Within PET-OMAD-S (machine-learned potential), TaGeW2Si2 in Amm2 is found to have an energy of formation of 0.05 eV per atom.